Simulation summary

LuNaO2 (001) (I41/amd) (7.5 Å thick film) was studied in GGA-PBE (remark: doubtful), where its minimum interatomic distance equals 2.069 Å.
Within GGA-PBEsol, WZrHf2C4 (C2/m) is found to have a minimum interatomic distance of 2.210 Å.
ZnHg2Be (P21) was studied in GGA-PBEsol, where its minimum interatomic distance equals 2.357 Å.
Within DFT-LDA, ordered Hf0.5Ti0.5Si (P21/m) is found to have a minimum interatomic distance of 2.393 Å.
Within GGA-PBEsol, AlAuS3 (Cc) is found to have a minimum interatomic distance of 2.340 Å.
Within GGA-PBEsol, 1T'-TaTe2 (C2/m) is found to have a minimum interatomic distance of 2.658 Å.
Within GGA-PBE, NaSb (P21/c) is found to have a minimum interatomic distance of 2.893 Å.
Within GGA-PBEsol, PtCoGeSi (P21) is found to have a minimum interatomic distance of 2.343 Å.
Ti2SiGe (C2/m) was studied in GGA-PBEsol, where its minimum interatomic distance equals 2.569 Å.
Within GGA-PBE, PtIr (C2/m) is found to have a minimum interatomic distance of 2.687 Å.
Cu5Ni (C2/m) was studied in GGA-PBE, where its minimum interatomic distance equals 2.535 Å.
Within GGA-PBE, ordered Ta0.5Nb0.5C (C2/m) is found to have a minimum interatomic distance of 2.218 Å.
Within GGA-PBEsol, ordered In0.8Al0.2As0.4Sb0.6 (Cm) is found to have a minimum interatomic distance of 2.469 Å.
ordered Ta0.25Nb0.75As0.25P0.75 (Cm) was studied in GGA-PBE, where its minimum interatomic distance equals 2.539 Å.
Mo2WGe4Si2 (C2/m) was studied in GGA-PBEsol, where its minimum interatomic distance equals 2.607 Å.
Au3Pd2 (100) (C2/m) (4.0 Å thick film) was studied in GGA-PBEsol (remark: doubtful), where its minimum interatomic distance equals 2.715 Å.